Relaxed structures from a DFT study of the etch step ClF3(g) → ClF (near the surface, with no covalent bond to it) + F (on 1 Ge) + F (on 1 Si) (ClF3 breaking its Cl-F bond) on bare Si0.5Ge0.5(100), with buckled dimers (p(2×2))

They can include metastable forms, forms that only their symmetry keeps from distorting, and reference structures, such as a clean host or a free molecule. Many lattices were held, and may come from another functional. Learned potentials proposed many of the starting structures, and made any amorphous part.

A slab (1 Cl, 3 F, 28 Ge, 16 H and 28 Si atoms), relaxed in r2SCAN+rVV10 with the first 32 atoms held:
76
Lattice="11.0667 0 0 0 11.0667 0 0 0 27.5" pbc="T T F"
H 3.598 0.842 6.015
H 9.121 0.841 6.005
H 4.704 1.916 6.021
H 10.257 1.954 6.036
H 0.807 3.582 6.037
H 6.372 3.599 6.017
H 1.93 4.685 6.029
H 7.483 4.721 6.046
H 9.133 6.326 6.044
H 3.584 6.371 6
H 4.724 7.489 6.036
H 10.237 7.505 6.044
H 0.831 9.102 6.049
H 6.342 9.119 6.042
H 1.928 10.234 6.017
H 7.467 10.225 6.018
Ge 2.767 0 6.959
Ge 8.3 0 6.959
Si 0 2.767 6.959
Ge 5.533 2.767 6.959
Ge 2.767 5.533 6.959
Si 8.3 5.533 6.959
Si 0 8.3 6.959
Si 5.533 8.3 6.959
Si 1.383 1.383 8.343
Ge 6.917 1.383 8.343
Si 4.15 4.15 8.343
Ge 9.683 4.15 8.343
Si 1.383 6.917 8.343
Si 6.917 6.917 8.343
Ge 4.15 9.683 8.343
Ge 9.683 9.683 8.343
Si 2.709 2.826 9.671
Si 0.038 5.525 9.71
Ge 5.542 5.525 9.728
Ge 2.77 8.258 9.747
Si 8.245 8.301 9.684
Si 5.543 11.061 9.72
Ge 0.013 0.038 9.769
Ge 8.345 2.725 9.792
Ge 4.101 1.411 10.99
Ge 9.659 6.929 11.008
Si 1.345 4.134 11.132
Si 6.981 4.183 11.065
Si 1.434 9.699 11.059
Si 9.725 1.383 11.24
Ge 4.166 6.888 11.242
Ge 6.879 9.653 11.156
Ge 5.556 2.815 12.382
Si 8.299 5.539 12.415
Ge 0.029 8.33 12.397
Si 2.788 11.063 12.393
Si 0.047 2.746 12.581
Ge 2.678 5.5 12.634
Ge 8.367 10.983 12.606
Si 5.527 8.297 12.65
Si 1.468 1.306 13.856
Ge 6.845 1.324 13.906
Ge 9.715 4.245 13.904
Si 7.017 6.911 13.891
Si 3.994 9.636 13.893
Ge 4.006 3.958 14.016
Ge 1.314 7.028 13.995
Si 9.636 9.474 13.99
Si 0.628 10.325 14.602
Si 4.726 0.604 14.669
Si 6.03 4.97 14.675
Ge 7.761 3.272 15.033
Si 10.468 6.16 15.155
Ge 8.644 7.834 15.519
Ge 2.315 8.785 15.487
Ge 3.071 2.187 15.557
F 10.952 5.689 16.64
F 7.97 2.881 16.733
Cl 8.98 5.379 18.226
F 7.618 5.071 19.09

A slab (1 Cl, 3 F, 28 Ge, 16 H and 28 Si atoms), relaxed in r2SCAN+rVV10 with the first 32 atoms held:
76
Lattice="11.0667 0 0 0 11.0667 0 0 0 27.5" pbc="T T F"
H 3.598 0.842 6.015
H 9.121 0.841 6.005
H 4.704 1.916 6.021
H 10.257 1.954 6.036
H 0.807 3.582 6.037
H 6.372 3.599 6.017
H 1.93 4.685 6.029
H 7.483 4.721 6.046
H 9.133 6.326 6.044
H 3.584 6.371 6
H 4.724 7.489 6.036
H 10.237 7.505 6.044
H 0.831 9.102 6.049
H 6.342 9.119 6.042
H 1.928 10.234 6.017
H 7.467 10.225 6.018
Ge 2.767 0 6.959
Ge 8.3 0 6.959
Si 0 2.767 6.959
Ge 5.533 2.767 6.959
Ge 2.767 5.533 6.959
Si 8.3 5.533 6.959
Si 0 8.3 6.959
Si 5.533 8.3 6.959
Si 1.383 1.383 8.343
Ge 6.917 1.383 8.343
Si 4.15 4.15 8.343
Ge 9.683 4.15 8.343
Si 1.383 6.917 8.343
Si 6.917 6.917 8.343
Ge 4.15 9.683 8.343
Ge 9.683 9.683 8.343
Si 2.706 2.825 9.667
Si 0.048 5.534 9.712
Ge 5.548 5.512 9.73
Ge 2.769 8.255 9.744
Si 8.256 8.315 9.687
Si 5.539 11.057 9.716
Ge 0.001 0.043 9.765
Ge 8.345 2.721 9.796
Ge 4.116 1.423 10.981
Ge 9.656 6.929 11.015
Si 1.42 9.699 11.042
Si 1.345 4.132 11.13
Si 6.974 4.161 11.081
Ge 4.173 6.887 11.231
Ge 6.894 9.671 11.158
Si 9.727 1.384 11.253
Si 2.766 0.005 12.342
Ge 5.544 2.788 12.423
Si 8.306 5.538 12.399
Ge 0.044 8.352 12.427
Si 0.013 2.792 12.588
Ge 2.733 5.451 12.623
Si 5.58 8.259 12.622
Ge 8.326 11.038 12.645
Si 1.469 1.351 13.811
Si 4.156 9.76 13.775
Ge 9.6 4.214 13.921
Si 7.025 6.854 13.895
Ge 6.977 1.502 14.039
Ge 1.285 6.898 13.97
Si 9.557 9.462 13.995
Ge 4.063 3.971 14.071
Si 0.467 10.472 14.575
Si 4.846 0.717 14.672
Si 6.195 4.809 14.675
Ge 2.277 8.879 14.991
Si 10.424 6.107 15.153
Ge 8.623 7.806 15.539
Ge 3.08 2.178 15.561
Ge 7.899 3.269 15.553
F 10.928 5.615 16.631
F 2.635 8.787 16.711
Cl 2.335 5.47 17.08
F 3.972 5.405 17.272

A slab (1 Cl, 3 F, 28 Ge, 18 H and 28 Si atoms), relaxed in r2SCAN+rVV10 with the first 32 atoms held:
78
Lattice="11.0667 0 0 0 11.0667 0 0 0 27.5" pbc="T T F"
H 3.598 0.842 6.015
H 9.121 0.841 6.006
H 4.704 1.916 6.02
H 10.257 1.954 6.036
H 0.807 3.582 6.037
H 6.372 3.599 6.016
H 1.93 4.685 6.029
H 7.483 4.721 6.046
H 9.133 6.326 6.044
H 3.584 6.371 6
H 4.724 7.488 6.036
H 10.237 7.505 6.044
H 0.831 9.102 6.049
H 6.342 9.119 6.042
H 1.928 10.234 6.016
H 7.467 10.225 6.018
Ge 2.767 0 6.959
Ge 8.3 0 6.959
Si 0 2.767 6.959
Ge 5.533 2.767 6.959
Ge 2.767 5.533 6.959
Si 8.3 5.533 6.959
Si 0 8.3 6.959
Si 5.533 8.3 6.959
Si 1.383 1.383 8.343
Ge 6.917 1.383 8.343
Si 4.15 4.15 8.343
Ge 9.683 4.15 8.343
Si 1.383 6.917 8.343
Si 6.917 6.917 8.343
Ge 4.15 9.683 8.343
Ge 9.683 9.683 8.343
Si 2.711 2.821 9.673
Si 0.051 5.516 9.708
Ge 5.54 5.53 9.728
Ge 2.767 8.263 9.749
Si 8.248 8.301 9.686
Si 5.539 11.053 9.717
Ge 0.011 0.039 9.768
Ge 8.341 2.737 9.791
Ge 4.099 1.393 10.985
Ge 9.65 6.9 10.991
Si 1.369 4.145 11.148
Si 6.953 4.165 11.069
Si 1.416 9.694 11.066
Si 9.737 1.404 11.232
Ge 4.167 6.899 11.244
Ge 6.887 9.657 11.163
Ge 5.497 2.811 12.363
Si 8.279 5.545 12.392
Ge 0.011 8.302 12.374
Si 2.769 11.056 12.395
Si 0.055 2.761 12.589
Ge 8.345 11.048 12.594
Ge 2.731 5.486 12.661
Si 5.531 8.306 12.662
Si 1.525 1.379 13.883
Ge 6.841 1.403 13.911
Ge 9.67 4.234 13.887
Si 6.973 6.839 13.874
Si 9.741 9.611 13.921
Si 4.011 9.675 13.9
Ge 4.16 4.007 14.017
Ge 1.363 7.057 13.984
Si 0.739 10.396 14.641
Si 4.734 0.66 14.673
Ge 7.728 3.339 15.105
Si 5.999 5.093 15.139
Si 10.561 6.095 15.116
Ge 8.79 7.785 15.145
Ge 2.364 8.793 15.51
Ge 3.134 2.278 15.555
H 5.737 5.466 16.557
F 10.932 5.699 16.65
H 8.39 8.205 16.563
F 8.134 2.749 16.714
Cl 8.866 5.419 18.1
F 7.438 5.191 18.876

A slab (1 Cl, 3 F, 28 Ge, 16 H and 28 Si atoms), relaxed in r2SCAN+rVV10 with the first 32 atoms held:
76
Lattice="11.0667 0 0 0 11.0667 0 0 0 27.5" pbc="T T F"
H 3.598 0.842 6.015
H 9.121 0.841 6.006
H 4.704 1.916 6.02
H 10.257 1.954 6.036
H 0.807 3.582 6.037
H 6.372 3.599 6.016
H 1.93 4.685 6.029
H 7.483 4.721 6.046
H 9.133 6.326 6.044
H 3.584 6.371 6
H 4.724 7.488 6.036
H 10.237 7.505 6.044
H 0.831 9.102 6.049
H 6.342 9.119 6.042
H 1.928 10.234 6.016
H 7.467 10.225 6.018
Ge 2.767 0 6.959
Ge 8.3 0 6.959
Si 0 2.767 6.959
Ge 5.533 2.767 6.959
Ge 2.767 5.533 6.959
Si 8.3 5.533 6.959
Si 0 8.3 6.959
Si 5.533 8.3 6.959
Si 1.383 1.383 8.343
Ge 6.917 1.383 8.343
Si 4.15 4.15 8.343
Ge 9.683 4.15 8.343
Si 1.383 6.917 8.343
Si 6.917 6.917 8.343
Ge 4.15 9.683 8.343
Ge 9.683 9.683 8.343
Si 2.713 2.82 9.672
Si 0.049 5.517 9.708
Ge 5.541 5.529 9.729
Ge 2.765 8.264 9.746
Si 8.252 8.298 9.687
Si 5.541 11.052 9.715
Ge 0.009 0.038 9.765
Ge 8.338 2.742 9.793
Ge 4.098 1.39 10.984
Ge 9.653 6.901 11.001
Si 1.367 4.142 11.142
Si 6.953 4.172 11.082
Si 1.413 9.692 11.061
Si 9.734 1.405 11.225
Ge 4.164 6.898 11.239
Ge 6.888 9.656 11.16
Ge 5.506 2.803 12.37
Si 8.29 5.544 12.414
Ge 0.02 8.293 12.384
Si 2.767 11.053 12.388
Si 0.059 2.753 12.58
Ge 8.342 11.051 12.586
Ge 2.723 5.489 12.653
Si 5.519 8.315 12.653
Si 1.521 1.369 13.874
Ge 6.845 1.39 13.922
Ge 9.691 4.223 13.89
Si 6.95 6.857 13.874
Si 9.737 9.624 13.916
Si 4.002 9.673 13.896
Ge 4.13 3.999 14.009
Ge 1.373 7.05 13.997
Si 0.732 10.39 14.635
Si 4.731 0.656 14.667
Ge 7.732 3.343 15.083
Si 6.001 5.072 15.062
Si 10.561 6.094 15.107
Ge 8.792 7.788 15.118
Ge 3.121 2.266 15.547
Ge 2.365 8.793 15.519
F 8.124 2.792 16.709
F 10.864 5.715 16.658
Cl 8.579 5.652 17.915
F 7.059 5.481 18.511
